Calculated properties

## aqueous equilibrium [Cu(NH3)3]⁺ + NH3 ⇌ [Cu(NH3)4]⁺
PBE0-D3(BJ)/SMD//B3LYP-D4 with no outer waters results
remark: the same calculation in ωB97M-V/SMD missed its lab check; the method's mean absolute error on like measurements is 8.8 log units
base-10 logarithm of the binding constant K at 25 °C: -1.6

## the aqueous equilibrium [Fe(NH2OH)(H2O)5]³⁺ + NH2OH ⇌ [Fe(NH2OH)2(H2O)4]³⁺ + H2O, ligand, in any protonation state: hydroxylamine
PBE0-D3(BJ)/SMD//B3LYP-D4 with 12 explicit outer waters results
remark: the same calculation in ωB97M-V/SMD missed its lab check; the method's mean absolute error on like measurements is 2.2 log units
base-10 logarithm of the binding constant K at 25 °C: 2.6